First-principles data

At the r²SCAN+rVV10 level, the Zn2PN3(100) (Cmc2_1)/GaN(10-10) (P6_3mc) interface shows a work of separation per unit area of 1.55 J/m², a shortest interatomic distance across the interface of 1.99 Å and a dipole-induced potential shift at the interface of -0.721 eV. At the HSE06 level, Tl2ZnSnO6 (space group Ibca, No. 73) shows a theoretical direct band gap of 1.38 eV and a theoretical SOC-corrected band gap of 1.32 eV. According to r²SCAN+rVV10, the Au(111) (Fm-3m)/SnO2(100) (P4_2/mnm) interface, lattice match 3 has a shortest interatomic distance across the interface of 2.28 Å and a dipole-induced potential shift at the interface of -1.04 eV. According to r²SCAN+rVV10, Sr4Cd4SbAs3F4 (space group P4mm, No. 99) has an energy relative to competing phases of 23 meV per atom. At the HSE06+SOC level, the Ge/In0.125Al0.25Ga0.625As heterojunction, coherently strained to (110)-oriented GaAs (remark: this method failed a lab check: barrier for electrons) shows a CBO (In0.125Al0.25Ga0.625As relative to Ge) of 0.134 eV. At the r²SCAN+rVV10 level, the LiOH(001) (P4/nmm)/Na2Te(110) (Fm-3m) interface shows a work of separation per unit area of 0.331 J/m², a shortest interatomic distance across the interface of 2.25 Å and a dipole-induced potential shift at the interface of -1.54 eV. At the r²SCAN+rVV10 with HSE06 band edges level, NaTaO3(001) covered by Ta(110) shows an n-SBH of 0.0711 eV. At the r²SCAN+rVV10 level, single-layer BiOBr in contact with Nb2CS2 shows an unrelaxed work of separation W_sep of 0.255 J/m², an equilibrium interlayer distance d_eq of 3.26 Å, a contact work function of 5.74 eV and a sheet-induced vacuum level shift of -0.0938 eV. According to r²SCAN+rVV10 with HSE06 band edges, the BaMgF4(010) (Cmc2_1)/BaZnOS(010) (Cmcm) interface has a VBO (BaMgF4 relative to BaZnOS) of -4.54 eV and a CBO (BaMgF4 relative to BaZnOS) of 1.54 eV. According to r²SCAN+rVV10, the CoSi2(111) (Fm-3m)/ZrO2(101) (P4_2/nmc) interface (remark: this method failed a lab check: work of separation) has a work of separation per unit area of 1.87 J/m². At the r²SCAN+rVV10 level, the ScS(100) (Fm-3m)/ZnS(100) (F-43m) interface, lattice match 2 (remark: this method failed a lab check: work of separation) shows a work of separation per unit area of 1.19 J/m². According to r²SCAN+rVV10 with HSE06 band edges, LuRh2(100) (Fd-3m)/CaO(100) (Fm-3m) (remark: this method failed a lab check: a barrier's change between two metals on one substrate) has an n-SBH of 1.66 eV and a p-SBH of 3.65 eV. At the r2SCAN level, Ta2NiRu (space group Fm-3m) shows a density of 14.36 g/cm3, an energy relative to competing phases of 194 meV per atom, a cohesive energy of the solid of 6.88 eV/atom and an electronic density of states at the Fermi level N(E_F) of 1.00 per eV per atom. At the r2SCAN level, MnFeCoPt (space group F-43m, No. 216) shows a largest atomic magnetic moment of 3.83 Bohr magnetons, a saturation magnetization of 2.10 T, an unsigned degree of spin polarisation at E_F of 41 % and an energy of the lowest non-ferromagnetic order relative to the ferromagnetic state of 157 meV per magnetic atom. According to r²SCAN+rVV10, the Ag(110) (Fm-3m)/K2Te(110) (Fm-3m) interface, lattice match 2 (remark: this method failed a lab check: work of separation) has a work of separation per unit area of 0.800 J/m². At the r²SCAN+rVV10 level, the Si(110) (Fd-3m)/Si3N4(10-10) (P31c) interface shows a work of separation per unit area of 3.06 J/m², a shortest interatomic distance across the interface of 1.77 Å and a dipole-induced potential shift at the interface of -1.13 eV. According to r²SCAN+rVV10, P63/mmc WS2(0001) on R-3 Te4O9(0001) has a work of separation per unit area of 0.308 J/m², a shortest interatomic distance across the interface of 3.30 Å and a dipole-induced potential shift at the interface of 0.0666 eV. According to HSE06+SOC, the InAs/In0.9375Ga0.0625As0.125P0.875 heterojunction, coherently strained to (001)-oriented InP has a CBO (In0.9375Ga0.0625As0.125P0.875 relative to InAs) of 0.416 eV, a VBO (InAs relative to In0.9375Ga0.0625As0.125P0.875) of 0.511 eV, a theoretical band gap of InAs of 0.319 eV and a theoretical band gap of In0.9375Ga0.0625As0.125P0.875 of 1.25 eV. According to r²SCAN+rVV10 with HSE06 band edges, P63mc CdS(10-10) on C2/m CuNbO3(110) has a VBO (CdS relative to CuNbO3) of -0.0903 eV and a CBO (CdS relative to CuNbO3) of -0.140 eV. According to r²SCAN+rVV10 with HSE06 band edges, La(0001) (P6_3/mmc)/Al2O3(0001) (R-3c) (remark: this method failed a lab check: a barrier's change between two metals on one substrate) has an n-SBH of 3.48 eV and a p-SBH of 4.72 eV. According to r²SCAN+rVV10, Pnma Cd2GeAs4(100) on P-3m1 SrMg2As2(0001) has a work of separation per unit area of 0.711 J/m², a shortest interatomic distance across the interface of 2.61 Å and a dipole-induced potential shift at the interface of 1.47 eV. According to a dielectric-dependent hybrid+SOC, the β-(Al0.25Ga0.75)2O3/β-(Al0.75Ga0.25)2O3 heterojunction, coherently strained to (−201)-oriented β-(Al0.75Ga0.25)2O3 has a CBO (β-(Al0.75Ga0.25)2O3 relative to β-(Al0.25Ga0.75)2O3) of 0.958 eV, a theoretical band gap of β-(Al0.25Ga0.75)2O3 of 5.75 eV and a theoretical band gap of β-(Al0.75Ga0.25)2O3 of 7.04 eV. At the HSE06+SOC level, the AlGaAs (Al fraction 0.125)/InAlP (In fraction 0.5) heterojunction, coherently strained to (001)-oriented GaAs shows a CBO (In0.5Al0.5P relative to Al0.125Ga0.875As) of 0.0668 eV, a VBO (Al0.125Ga0.875As relative to In0.5Al0.5P) of 0.693 eV, a theoretical band gap of Al0.125Ga0.875As of 1.44 eV and a theoretical band gap of In0.5Al0.5P of 2.20 eV. At the r2SCAN level, TaMoNiB2 (space group Imm2, No. 44) (partner: sapphire(0001)) shows a W_adh with a sapphire (0001) substrate from r²SCAN of 2.83 J/m² and a r2SCAN adhesion-to-cohesion ratio on (0001) sapphire of 0.34. At the r²SCAN+rVV10 with HSE06 band edges level, Y(0001) on LiF(001) (rock salt structure) shows an n-SBH of 4.14 eV. According to r²SCAN with HSE06 band edges, Pt deposited on Ga2AsSb(110) (remark: this method failed a lab check: a barrier's change between two contacts on one III–V crystal; this method failed a lab check: a barrier's change between two nitrides or other such compounds on Si or Ge) has an n-SBH of 0.165 eV and a p-SBH of 0.247 eV. According to r2SCAN, TiTa2InB4 (space group Pmmm, No. 47) has a magnetic moment per atom of 0.0 μB/atom. At the a dielectric-dependent hybrid+SOC level, the NaSbO3/PbTiO3 heterojunction, coherently strained to (001)-oriented LaAl0.5Ga0.5O3 shows a VBO (NaSbO3 relative to PbTiO3) of -2.31 eV, a theoretical band gap of NaSbO3 of 3.76 eV and a theoretical band gap of PbTiO3 of 2.24 eV. At the r²SCAN+rVV10 with HSE06 band edges level, Al(111) (Fm-3m)/CsBr(110) (Pm-3m) (remark: this method failed a lab check: a barrier's change between two metals on one substrate) shows an n-SBH of 2.86 eV and a p-SBH of 2.71 eV. According to r2SCAN, Ga3BAs4 (space group I-42m) has a magnetic moment per atom of 0.0 μB/atom. When Pd4P (amorphous) is measured, the shear modulus is 28.2 GPa and the Young's modulus is 80.5 GPa. According to r2SCAN, Pd4P (space group Cmmm) has a modulus of elasticity in shear of 53 GPa and a Young's modulus (Y) of 146 GPa. At the HSE06+SOC level, the InGaAs (In fraction 0.25)/InAlP (In fraction 0.5) heterojunction, coherently strained to (001)-oriented GaAs shows a CBO (In0.5Al0.5P relative to In0.25Ga0.75As) of 0.391 eV, a VBO (In0.25Ga0.75As relative to In0.5Al0.5P) of 0.858 eV, a theoretical band gap of In0.25Ga0.75As of 0.950 eV and a theoretical band gap of In0.5Al0.5P of 2.20 eV.